Computed values

formula, symmetry, system, functional, remark, result
Co2ZrSi2, "I4/mmm, no. 139", "(100) surface plane, 3.7 Å thin film", DFT (PBEsol), -, average DOS within approximately ±0.2 eV of the Fermi level 0.895 states/eV per atom
La2AuZn, "P4/mmm, no. 123", "(110) surface plane, 5.4 Å thin film", DFT (PBE), -, average DOS within approximately ±0.2 eV of the Fermi level 1.438 states/eV per atom
HfZrN2, "P-6m2, no. 187", "(11-20) surface plane, 4.7 Å thin film", DFT (PBEsol), -, average DOS within approximately ±0.2 eV of the Fermi level 0.648 states/eV per atom
RuCoSi2, "P4/mmm, no. 123", "(110) surface plane, 8.1 Å thin film", optB88-vdW, -, average DOS within approximately ±0.2 eV of the Fermi level 0.401 states/eV per atom
Ta2VCN2, Amm2, "(010) surface, 4.5 Å film", DFT (PBE), -, average DOS within approximately ±0.2 eV of the Fermi level 0.831 states/eV per atom
CoNi2Cu, Pmm2, -, DFT (PBEsol), -, average DOS within approximately ±0.2 eV of the Fermi level 1.141 states/eV per atom; ⟨vF⟩ 2.443 10⁵ m/s; degree of spin polarisation around EF -69.47 %; Hill shear modulus 91.33 GPa; Young's modulus E in the Hill approximation 239.5 GPa; largest single-site spin moment (m_max) 1.671 μ_B
Cd2SSe, "R-3m, no. 166", "(11-20) surface plane, 6.0 Å thin film", optB86b-vdW, doubtful, average DOS within approximately ±0.2 eV of the Fermi level 0.378 states/eV per atom
CrFeSb2, P-3m1, "(10-10) surface, 6.8 Å film", DFT (PBEsol), -, average DOS within approximately ±0.2 eV of the Fermi level 0.938 states/eV per atom; degree of spin polarisation around EF -26.26 %; largest single-site spin moment (m_max) 2.853 μ_B
TaNb2WO8, "Cmm2, no. 35", "(010) surface plane, 10.5 Å thin film", r2SCAN meta-GGA, -, average DOS within approximately ±0.2 eV of the Fermi level 0.370 states/eV per atom
HfWN2, "P-3m1, no. 164", "(10-10) surface plane, 5.0 Å thin film", DFT (PBEsol), -, average DOS within approximately ±0.2 eV of the Fermi level 0.484 states/eV per atom
B1 lutetium monosulfide, -, "(110) surface plane, 11.3 Å thin film", WC, doubtful, average DOS within approximately ±0.2 eV of the Fermi level 0.407 states/eV per atom
PbCdTe2, "R-3m, no. 166", -, DFT (PBEsol), -, average DOS within approximately ±0.2 eV of the Fermi level 0.137 states/eV per atom; ⟨vF⟩ 5.376 10⁵ m/s; Hill shear modulus 20.85 GPa; Young's modulus E in the Hill approximation 54.82 GPa; C11 75.13 GPa; C12 34.54 GPa
Ti2ZnSn, "Pmmm, no. 47", "(110) surface plane, 9.5 Å thin film", r2SCAN meta-GGA, -, average DOS within approximately ±0.2 eV of the Fermi level 0.979 states/eV per atom
PdNiGe2, Pmn21, "(100) surface, 7.0 Å film", DFT (PBEsol), -, average DOS within approximately ±0.2 eV of the Fermi level 0.467 states/eV per atom
CoNiSi2, "Pmc21, no. 26", "(010) surface plane, 5.7 Å thin film", DFT (PBE), -, average DOS within approximately ±0.2 eV of the Fermi level 0.749 states/eV per atom
Pt3Zn, -, "slab cut parallel to the (111) plane, approximately 9 Å thick, with Ga on the outermost Zn sites", DFT (PBEsol), -, average DOS within approximately ±0.2 eV of the Fermi level 0.859 states/eV per atom